Calculated properties

We ran ωB97X-D3(BJ) on gaseous WCl5(OtBu) (name: (tert-butoxo)pentachlorotungsten) and found that its shortest W-Cl distance (center to ligand) is 2.291 Å, its longest W-Cl distance (center to ligand) is 2.318 Å, its W-O distance is 1.780 Å, its smallest Cl-W-Cl angle is 87 degrees, its largest Cl-W-Cl angle is 177 degrees and its smallest Cl-W-O angle is 89 degrees.
When the PtSe2 monolayer supported on a polar α-In2Se3-like In2Te3 monolayer (2×2 on √3×√3 cells, rotated by 30°, the polar layer strained to fit, the polar layer's dipole towards PtSe2, which lies on its fourfold side) is calculated with rev-vdW-DF2 (remark: not checked against measurements), the computed band gap is 0.33 eV.
When the reaction Al(CH3)2Cl* → Al(CH3)Cl* + CH3* on Al-terminated θ-CuAl2(001) precovered with 3.8 (Cp) per nm² (1.83 nm² cell) is calculated with rev-vdW-DF2 (remark: this method missed its lab check on clean surfaces' barriers; the surface itself rearranges; an adsorbed state may be short-lived; the barrier may be far too high, as the path may not begin at the reactant's lowest pose; the layer rearranges into a higher form than its reference, and a lower one may exist; the search may have missed a lower arrangement of the layer), the activation barrier from the adsorbed reactant is 1.56 eV.
We ran r²SCAN-D4//ωB97X-D3(BJ) on the gas-phase dissociative ionization e⁻ + Ge(NH2)(dmamp) → Ge(dmamp)⁺ + NH2 + 2 e⁻ (dmamp: 1-dimethylamino-2-methyl-2-propoxo) (remark: not checked against measurements) and found that its thermochemical threshold energy at 0 K is 8.56 eV.
When the reaction Sn(dmae)* + 3 F* → Sn vacancy + SnF3(dmae)(g) (dmae = 2-dimethylaminoethoxide) at a top Sn atom (originally bonded to 6 F) on SnF4(001) (1.65 nm² cell) is calculated with r²SCAN+rVV10 (remark: not checked against measurements), the desorption energy of the etch product is 5.11 eV.
We ran r²SCAN+rVV10 on a surface O atom (bonded to 3 Cu, and to Ga of the adsorbate; 0.3 Å below the adsorbate-free surface's top heavy atom) beside reacted GaMe3 (split into C2H6Ga (on O) and CH3O (with O from the slab, with no bond to the surface)) on bare Cu2O(111) (coverage 0.81 per nm²) (remark: another termination may be more stable; the surface is metastable, as it has a lower form; includes a rearrangement of the slab; other products may be lower) and found that its shortest bond length O-Cu is 1.84 Å, its longest bond length O-Cu is 1.93 Å and its bond length O-Ga (to the adsorbate) is 1.97 Å.
When gaseous AlF3(OMe2) (name: (dimethyl ether)trifluoroaluminium) is calculated with binary-encounter-Bethe (BEB) theory on G0W0 levels//ωB97X-D3(BJ) (remark: not checked against measurements), the total electron-impact ionization cross section at 15 eV is 0.210 Å², the total electron-impact ionization cross section at 20 eV is 2.36 Å², the total electron-impact ionization cross section at 30 eV is 6.51 Å², the total electron-impact ionization cross section at 50 eV is 10.7 Å², the total electron-impact ionization cross section at 70 eV is 12.3 Å² and the total electron-impact ionization cross section at 100 eV is 12.7 Å².
When the etch step (*O)2SiF2 + HF(g) + NH3(g) → (*O)SiF3 + *OH + NH3(g) (HF breaking the Si-O back bond, with NH3 as the proton's relay; once the site has reacted with 1 HF) on hydroxylated α-cristobalite SiO2(101) surface with a single-silanol density of 4.9 OH/nm² (1.63 nm² cell) is calculated with transition-state theory on ωB97M-V//r²SCAN+rVV10 (remark: r2SCAN+rVV10 missed its lab check on barriers; a higher saddle may lie on the way; the products lie above the transition state), the log10 of the rate constant of crossing the barrier in s⁻¹ (from the adsorbed state, 25 °C) is 4.5, the log10 of the rate constant of crossing the barrier in s⁻¹ (from the adsorbed state, 250 °C) is 8.2 and the log10 of the rate constant of crossing the barrier in s⁻¹ (from the adsorbed state, 600 °C) is 10.3.
When the reaction MoO2(acac)2* → MoO2(CH3C(O)CHC(CH2)O)(acac)* + H* on Mo(321) precovered with 5.4 Si per nm² (1.67 nm² cell, acac: acetylacetonate) is calculated with harmonic transition-state theory on r²SCAN+rVV10//rev-vdW-DF2 (remark: the same calculation in rev-vdW-DF2 missed its lab check on clean surfaces' barriers; may be too fast, as any rise to the separated fragments isn't counted), the log10 of the forward rate constant in s⁻¹ (200 °C) is 8.8, the log10 of the forward rate constant in s⁻¹ (300 °C) is 9.4, the log10 of the forward rate constant in s⁻¹ (400 °C) is 9.8 and the log10 of the reaction probability per collision from the gas (300 °C) is 0.0.
We ran RPBE on rescaled r²SCAN geometries on a freestanding 1.21-nm-thick (110)-oriented thin film of Rh in Fm-3m, cubic (9 atomic layers, with 9.8 H atoms/nm² adsorbed in an ordered layer on the top face) (remark: this method missed its lab check on elements' work functions) and found that its work function (mean of the top and bottom faces) is 4.94 eV.
When the Se_S/V_S complex (vacancy on the opposite side of the layer) in free-standing monolayer 2H-WS2 is calculated with r²SCAN+rVV10 + SOC (remark: such values missed their lab check), the transition level above valence band (0/-1) is 1.58 eV, the transition level below conduction band (0/-1) is 0.13 eV and the transition level relative to the vacuum level (0/-1) is -4.14 eV.
When an O atom (bonded to 1 In and 3 Zn; 3.56 Å from the defect) at an O vacancy holding one H (charge +1; as H on metal; the missing O was bonded to 4 Zn; nearest metals Zn at 1.9 Å, Zn at 1.9 Å, Zn at 2.0 Å, Zn at 2.5 Å and Zn at 3.5 Å) in amorphous In-Zn oxide (In:Zn = 1:2) is calculated with r2SCAN (remark: not checked against measurements; a learned potential made the glass; without the cell's charged background, about 0.2 eV higher per unit of positive charge; with the core hole its sign may differ), the initial-state O 1s binding-energy shift (relative to its element's mean in the defect-free film) is 0.16 eV and the initial-state O 1s binding-energy shift (relative to the same atom without the defect) is -0.06 eV.
When splitting of CH2C(CH2)N* into CH2CN* + CH2* on the mixed hafnium/nitrogen-terminated HfN(100) surface is calculated with rev-vdW-DF2 (remark: this method missed its lab check), the activation barrier from the adsorbed reactant is 1.44 eV.
When an O atom (bonded to 1 In, 1 Ga and 1 Zn; 2.90 Å from the defect) at interstitial H (charge +1; as a hydroxyl; nearest metals Ga at 2.4 Å, Ga at 2.6 Å, In at 2.8 Å, In at 3.1 Å and Zn at 3.3 Å) in InGaZnO4 (amorphous, low density, 5.24 g/cm³) is calculated with LAK on r²SCAN geometries (remark: such values missed their lab check; a learned potential made the glass; includes a lasting rearrangement of the glass), the quadrupole coupling C_Q of ¹⁷O is 4.63 MHz.
We ran LC-ωPBE on a near-interface N-Si2 dangling bond in the Si3N4/Si(001) system (0.4 Å into the Si from interface 1, total charge 0, reaction: N• + H2 → N-H + H) (remark: one path at one site in one model; not checked against measurements) and found that its reaction energy from separated reactants to separated products is 0.00 eV.
We ran ωB97M-V without VV10//ωB97X-D3(BJ) on gaseous SbMe2(NiPr2) (name: (diisopropylamido)dimethylantimony) (remark: not checked against measurements) and found that its mean static electronic polarizability is 22.5 Å³.
We ran r²SCAN on r²SCAN+rVV10 geometries on an O atom (in C2H5OZn; bonded to C and Zn) of the adsorbed product of the step O-ZnEt* + N2O → O-Zn(OEt)* + N2 (earlier: ZnEt2 binds at O-H and loses Et as C2H6) on hydroxyl-terminated wurtzite ZnO(0001) with bridging OH at a surface density of 5.6 nm⁻² (coverage 0.92 per nm²) (remark: the slab has an unscreened polarization field; the product may have lower forms) and found that its Bader charge of O (ground state) is -1.18 e, its Bader charge of O (with the core hole, counting its charge) is -0.69 e and its adsorbate's gain of Bader electrons with the core hole (which overstates the charge transfer) is 0.23.
When monolayer CuAlP2Se6 in the CuInP2S6 structure (in a form with the mobile ion in the middle plane, moved towards the other metal, on the polar form's lattice) is calculated with PBEsol (remark: not checked against measurements), the energy relative to the polar form is 5.21 meV per 10-atom cell.
When InSb (F-43m) with Sn on 6.25% of the In sites (9.0×10²⁰ cm⁻³) (periodic array of neutral dopants, at the undoped r2SCAN+rVV10 lattice, no spin-orbit coupling) is calculated with LAK on r²SCAN geometries (remark: not checked against measurements), the shift of the valence band edge on doping (aligned at the host's cores) is -0.063 eV, the spectral weight kept by the valence band edge is 99 %, the share of the valence band edge on Sn is 1.0 %, the shift of the conduction band edge on doping (aligned at the host's cores) is -0.182 eV, the spectral weight kept by the conduction band edge is 94 % and the share of the conduction band edge on Sn is 4.8 %.
We ran r²SCAN+rVV10 on rescaled r²SCAN geometries on the C interstitial in AlTi2N in P63/mmc, hexagonal (C takes a site of N and pushes that atom out, under 1 bar each of CH4 and H2, if no compound forms) (remark: not checked against measurements; the lowest interstitial has a host atom off its site, which may take a high barrier to reach; in the undisturbed crystal it would dissolve less, bind to vacancies more strongly and perhaps move faster; beyond the dilute limit, so only a formal value) and found that its log10 of the solubility in C atoms per host atom (800 °C) is -0.1.
We ran r2SCAN on a Hf-for-Al substitution neighboring an O-for-N substitution in 2H-AlN (charge 0) (remark: such values missed their lab check, which had only other elements) and found that its initial-state Al 2p binding-energy shift from the perfect crystal (mean over 2 atoms 2.2 Å from the defect's centre) is 0.28 eV, its initial-state Al 2p binding-energy shift from the perfect crystal (one atom 2.4 Å from the defect's centre) is -0.58 eV, its initial-state Al 2p binding-energy shift from the perfect crystal (one atom 2.6 Å from the defect's centre) is 0.07 eV and its initial-state Al 2p binding-energy shift from the perfect crystal (mean over 2 atoms 3.7 Å from the defect's centre) is 0.08 eV.
We ran ωB97X-D3(BJ) on the gas-phase protolysis YCp3 + HCOOH → Y(HCOO)Cp2 + CpH and found that its reaction entropy at 298 K and 1 bar is 31.4 J/(mol K) and its zero-point contribution to the reaction enthalpy is -4.9 kJ/mol.
We ran DLPNO-CCSD(T)/CBS//B3LYP-D4 plus ωB97M-V/SMD solvation on the Si–C cleavage reaction Si(OH)F2–CH3 + 2 HF in water (cluster model of low-k OSG) (3 further explicit waters, etchant at 1 mol/L, its parts already together, associative path) (remark: this method missed its lab check; a structure keeps a stray imaginary mode) and found that its Gibbs energy of the first transition state relative to the separated reactants (2 Si-F bonds form and 3 H transfers, 25 °C) is 145.4 kJ/mol.
When the elementary step Al(CH3)2Cl2* → Al(CH3)2Cl* + Cl* on D0₂₃-type ZrAl3(110) with Al termination is calculated with optB88-vdW//rev-vdW-DF2 (remark: this method puts whole depositions too far uphill), the reaction energy (each species adsorbed separately) is -0.24 eV.
We ran HSE06//r²SCAN+rVV10 on the (10-10) surface of GaN, capped with one OH per top-layer Ga and one H per top-layer N, after uptake of 1.0 HF per nm² (0.99 nm² cell) (remark: a rebuilt layer, which a real surface needn't reach) and found that its shift of the vacuum level from the unmodified surface (against the potential deep in the slab) is 0.09 eV.
We ran rev-vdW-DF2 on Si2Cl6* dissociating to SiCl2SiCl3* + Cl* on Ni/Si-terminated NiSi(111) at 1.9 acac/nm² (1.54 nm² cell, acac: acetylacetonate) and found that its Si-Cl distance in the transition state (breaking bond) is 2.12 Å, its magnitude of the transition state's imaginary frequency (rigid slab) is 73 cm-1, its net Bader charge on the adsorbate in the transition state is -0.36 e and its zero-point correction to the forward barrier is -0.02 eV.
We ran r2SCAN on a Ce-for-Ga substitution in Al7GaN8 in Cm, monoclinic (an ordered alloy) and found that its distance from the Ce atom to its nearest neighbour, N (charge +1) is 2.17 Å, its displacement of the Ce atom from the lattice site (charge +1) is 0.05 Å, its distance from the Ce atom to its nearest neighbour, N (charge 0) is 2.22 Å and its displacement of the Ce atom from the lattice site (charge 0) is 0.02 Å.
We ran RPA+rSE@PBEsol//r²SCAN+rVV10 on RuO4 adsorbed on bare monoclinic HfO2(001) (coverage 0.95 per nm², intact) (remark: not checked against measurements; the surface is metastable, as it has a lower form; a bond of the surface opens) and found that its adsorption energy (negative if bound) is -3.47 eV.
We ran DD-PBE0 on HSE06 geometries on Ge on Si's site next to vanadium (V, which isn't a vacancy) on Si's site in 4H-SiC in P63mc (4H polytype, charge 0, spin 1/2, on the hexagonal site of Si and the quasi-cubic site of Si, about Cs symmetry) and found that its net spin on all the C atoms is -0.05 electrons, its net spin on all the Ge atoms is 0.00 electrons, its net spin on all the Si atoms is 0.07 electrons and its net spin on all the V atoms is 0.98 electrons.
When a freestanding 0.2-nm-thick (010)-oriented thin film of Ru2Si in Pnma, orthorhombic (1 atomic layer) is calculated with r2SCAN (remark: not checked against measurements; magnetic here, unlike the bulk, perhaps spuriously), the excess energy over the bulk crystal (0 K) is 1.906 eV/atom and the excess energy per nominal surface area (0 K) is 2.35 J/m².
When Cl diffusing interstitially in ZrSi2 in Cmcm, orthorhombic (at rest Cl takes a site of Si and pushes that atom out) is calculated with PBEsol on rescaled r²SCAN geometries (remark: not checked against measurements; reaching this path from the most stable site may cost more), the migration barrier for diffusion along [100] (without zero-point energy) is 1.19 eV and the migration barrier for diffusion along [100] (with zero-point energy from r2SCAN) is 1.18 eV.
When an O vacancy near the a-HfO2/monolayer-WS2 interface (6.1 Å into the amorphous HfO2 from interface 1, total charge 0, reaction: the O vacancy + H2 → 2 H on its cations) is calculated with r²SCAN+rVV10 (remark: one path at one site in one model; the H2 is bound to the site; not checked against measurements), the forward barrier is 0.07 eV, the reverse barrier is 1.57 eV and the reaction energy (final less initial state) is -1.49 eV.